DFT results

Task: estimate the r2SCAN result for the (010) surface of RuGeO4 [Cmmm] (12.7 Å film) (remark: doubtful: it includes the strain energy of another functional's geometry).
Answer: surface energy γ 1.48 J/m^2

Task: estimate the PBEsol result for a Ge_Si^{0} center (site 1 of 2) in orthorhombic GeSi3O8 [Cmmm] (24-atom cell, chemical potentials of the pure elements).
Answer: formation energy E_f 3.31 eV

Task: estimate the RPBE+D3(BJ) result for a 2D sheet of hexagonal InS [P63/mmc] (4 monolayers).
Answer: E_vac − E_VBM 5.98 eV

Q: What does PET-OMat-S (machine-learned potential) give for monoclinic K4Na4AsPCl2 [Pm]?
A: The B0 is 8 GPa.

Task: estimate the PBEsol result for the (110) surface plane of β-ThCl4 (d_slab = 11.9 Å).
Answer: CBM depth below vacuum 4.45 eV

Task: estimate the r2SCAN result for the (11-20) surface plane of trigonal ZrTiNbN3 [P3m1] (d_slab = 6.2 Å).
Answer: workfunction 2.94 eV

When WS2 (R3m) is measured, the smallest direct gap is 2.06 eV (3R, 77 K, A exciton transition energy, exciton binding not added).
Q: What does rSCAN give for 3R-WS2?
A: The computed direct band gap is 2.036 eV.

Task: estimate the PBE result for Al4AsP2Sb [Pmm2].
Answer: enthalpy of formation -0.43 eV atom⁻¹

Q: What does PET-OMAD-S+D3(BJ) (machine-learned potential) give for a 2D sheet of 1T-HfS2 [P-3m1] (2 monolayers)?
A: The energy of cleavage is 0.68 J/m^2.

Q: What does r2SCAN give for the (010) surface plane of monoclinic La3LuO6 [Cm] (d_slab = 3.8 Å)?
A: The E_vac − E_VBM is 4.33 eV.

Q: What does rev-vdW-DF2 give for a 2D sheet of α-AgF2 [Pbca] (layer number N = 1)?
A: The enthalpy of formation is -1.07 eV atom⁻¹.

Task: estimate the PET-OMAD-S (machine-learned potential) result for the (001) surface of W2Mo [Fmmm] (13.4 Å film).
Answer: surface energy γ 3.46 J/m^2

Q: What does PBE give for a Fe_Mn center in rhodochrosite (MnCO3) [R-3c] (1/8 substitution)?
A: The cell parameter a is 4.796 Å, the c-axis length is 15.71 Å, the average distance from the dopant site to its 6 nearest neighbors is 2.170 Å and the ΔV/V (per-atom volumes) is -0.744 %.

In the lab, SiC (P63mc) shows a = 3.081, c = 5.039 Å (α, wurtzite) and a density of 3.214 g/cm³ (2H).
Q: What does PBE give for wurtzite SiC?
A: The cell parameter a is 3.097 Å, the c-axis length is 5.083 Å, the theoretical density is 3.155 g/cm³, the average distance from each atom to its closest neighbor is 1.896 Å and the shortest distance between non-H atoms is 1.896 Å.

Task: estimate the r2SCAN result for the (0001) surface plane of corundum-type In2O3 (d_slab = 4.9 Å).
Answer: surface energy γ 1.39 J/m^2

Q: What does PBEsol give for a V_Si^{0} center in Heusler-type Mn3Si (32-atom cell, Si-rich growth conditions) (remark: doubtful)?
A: The formation energy E_f is 4.13 eV.

Task: estimate the SCAN result for rhombohedral ScNbCS [R3m].
Answer: electronic DOS in a window of about ±0.4 eV centered on the Fermi energy 0.333 states/eV per atom

Q: What does r2SCAN give for a Zn_As^{0} center (next to 1 Sn and 3 Zn) in rhombohedral ZnSnAs2 [R3m] (simulation box of 28 atoms)?
A: The average outward displacement of the defect's nearest neighbors is 0.086 Å and the maximum displacement of a host atom from its unrelaxed position is 0.251 Å.

Task: estimate the PBE+rVV10L result for a neutral Sn vacancy in SiSn [F-43m] (32-atom cell, Sn-rich) (remark: doubtful: it includes the strain energy of another functional's geometry).
Answer: formation energy E_f 2.91 eV

Task: estimate the r2SCAN result for the (110) surface of zircon-type YAsO4 [I41/amd] (5.0 Å film).
Answer: CBM depth below vacuum 3.64 eV

Q: What does MACE-MPA-0 (machine-learned potential) give for a V_Mo^{0} center in hexagonal Mo2N [P63/mmc] (24-atom cell, Mo-rich growth conditions)?
A: The formation energy E_f is 2.15 eV.

Q: What does PBE give for the (100) surface of CrPAs [C2/m] (10.9 Å film) (remark: doubtful: it includes the strain energy of another functional's geometry)?
A: The surface energy γ is 1.23 J/m^2.

Q: What does PBE+D3(BJ) give for a 2D sheet of orthorhombic WMoSe4 [Pmma] (4 monolayers)?
A: The E_vac − E_VBM is 4.88 eV.

Task: estimate the PBE result for a 2D sheet of CrBr2Cl.
Answer: CBM depth below vacuum 4.55 eV

Q: What does PBEsol give for the (001) surface plane of monoclinic ZnSnO3 [C2/m] (d_slab = 17.6 Å)?
A: The CBM depth below vacuum is 6.36 eV.

Q: What does PET-OMAD-S (machine-learned potential) give for the (100) surface plane of orthorhombic GeSi3 [Fmm2] (slab thickness 11.7 Å, H-passivated)?
A: The surface energy referenced to the bulk and molecular H2 is 0.202 J/m^2.

Q: What does r2SCAN give for orthorhombic Al2BN3 [Amm2] (remark: doubtful: it includes the strain energy of another functional's geometry)?
A: The enthalpy of formation is -1.09 eV atom⁻¹.

Task: estimate the PBEsol result for the (100) surface plane of orthorhombic PdNiSi2 [Pmn21] (d_slab = 6.8 Å).
Answer: average distance from each atom to its closest neighbor 2.282 Å, slab thickness d between the centres of the outermost atoms 4.988 Å and shortest interatomic distance d_min 2.210 Å

Experimentally, Ta (Im-3m) has a mean surface energy of 2.5 J/m² (solid-vapor, at the melting point).
Task: estimate the spline MEAM (force field) result for the (111) surface plane of bcc Ta (d_slab = 4.7 Å).
Answer: surface energy γ 3.42 J/m^2

Task: estimate the PBE result for the (001) surface plane of face-centered cubic Co (d_slab = 14.1 Å).
Answer: net spin moment 1.75 μB per atom

Q: What does LDA give for the (001) surface plane of FeSi-type RhSn (d_slab = 5.1 Å)?
A: The electronic DOS in a window of about ±0.2 eV centered on the Fermi energy is 0.563 states/eV per atom.

Q: What does PBE give for the (10-10) surface of hcp Sc [P63/mmc] (11.4 Å film) (remark: doubtful: it includes the strain energy of another functional's geometry)?
A: The surface energy γ is 1.21 J/m^2.